First-principles data

We ran HSE06 hybrid DFT on ordered Cd$_{2}$PbSe$_{1.5}$S$_{0.5}$Te (#5) (remark: without LO-TO splitting) and found that its highest phonon wavenumber at q = 0 (without LO–TO splitting) is 246 cm⁻¹.

When Cd$_{4}$Se$_{5}$Sn (#82) ((001) biaxial strain, ε$_{∥}$ = +3%, ε$_{⊥}$ = 0) is calculated with DFT (PBEsol) (remark: without LO-TO splitting), the highest phonon wavenumber at q = 0 (without LO–TO splitting) is 162 cm⁻¹.

We ran r2SCAN meta-GGA on PtSnZr (#216) (uniaxially strained by -3% along [001]) (remark: without LO-TO splitting) and found that its highest phonon wavenumber at q = 0 (without LO–TO splitting) is 210 cm⁻¹.

When AgInSn2 (P4/mmm) (+2.25% shear strain between [100] and [001]) is calculated with HISS (remark: without LO-TO splitting), the highest phonon wavenumber at q = 0 (without LO–TO splitting) is 106 cm⁻¹.

When HfO$_{4}$Zn$_{2}$ (#12) is calculated with MACE-MPA-0 (machine-learned potential) (remark: without LO-TO splitting), the highest phonon wavenumber at q = 0 (without LO–TO splitting) is 699 cm⁻¹.

When Ga2NAs (P3m1) (+1% biaxial strain in the (11-20) plane) is calculated with DFT (PBEsol) (remark: without LO-TO splitting), the highest phonon wavenumber at q = 0 (without LO–TO splitting) is 595 cm⁻¹.

When Li$_{3}$Lu$_{2}$S$_{6}$Sc (#162) is calculated with DFT (PBEsol) (remark: without LO-TO splitting), the highest phonon wavenumber at q = 0 (without LO–TO splitting) is 381 cm⁻¹.

When CdLa$_{3}$O (#221) (uniaxially strained by +2% along [110]) is calculated with r2SCAN meta-GGA (remark: without LO-TO splitting), the highest phonon wavenumber at q = 0 (without LO–TO splitting) is 339 cm⁻¹.

When CdHg2In3Sb3Se3 (Cm) (on the lattice of CdHg2In3Sb3S3) is calculated with DFT (PBEsol) (remark: without LO-TO splitting), the highest phonon wavenumber at q = 0 (without LO–TO splitting) is 212 cm⁻¹.

When half-Heusler CoMnTe (uniaxially strained by +1.5% along [111]) is calculated with PET-OMat-S (machine-learned potential) (remark: without LO-TO splitting), the highest phonon wavenumber at q = 0 (without LO–TO splitting) is 229 cm⁻¹.

When HgPtW (#129) (cell parameters taken from WPtAg) is calculated with DFT (PBEsol) (remark: without LO-TO splitting), the highest phonon wavenumber at q = 0 (without LO–TO splitting) is 229 cm⁻¹.

We ran PET-MAD-S 1.6 (machine-learned potential) on F$_{5}$Fr$_{2}$Zn (#123) (uniaxially strained by -2% along [110]) (remark: without LO-TO splitting) and found that its highest phonon wavenumber at q = 0 (without LO–TO splitting) is 352 cm⁻¹.

We ran r2SCAN meta-GGA on PbSSeSn (#160) (external pressure of 2 GPa) (remark: without LO-TO splitting) and found that its highest phonon wavenumber at q = 0 (without LO–TO splitting) is 236 cm⁻¹.

When Al$_{3}$VZr$_{2}$ (#166) is calculated with r2SCAN meta-GGA (remark: without LO-TO splitting), the highest phonon wavenumber at q = 0 (without LO–TO splitting) is 461 cm⁻¹.

We ran DFT (PBEsol) on AuCa$_{2}$Mg$_{3}$ (#166) (remark: without LO-TO splitting) and found that its highest phonon wavenumber at q = 0 (without LO–TO splitting) is 317 cm⁻¹.

We ran r2SCAN+D3(BJ) on AlGaO$_{3}$ (#160) (remark: without LO-TO splitting) and found that its highest phonon wavenumber at q = 0 (without LO–TO splitting) is 742 cm⁻¹.